{"formula": "bare TiN(100)", "case": "reaction [C2H6N]* + RuCpEt(CO)2 → [C2H6N]Ru(C5H5)Et(CO)* + CO (RuCpEt(CO)2 = dicarbonyl(cyclopentadienyl)(ethyl)ruthenium) at a full inhibitor layer of bis(dimethylamino)dimethylsilane (bound by SiMe2(NMe2)2 → SiC4H12N* + C2H6N*; 1.1 per nm²), less one molecule per cell,, 1.78 nm² cell", "xc": "r²SCAN+rVV10", "remark": "an unconfirmed saddle", "Ru–N distance between the reacting atoms in the transition state [Å]": 2.60, "Ru–C distance between the reacting atoms in the transition state [Å]": 2.69}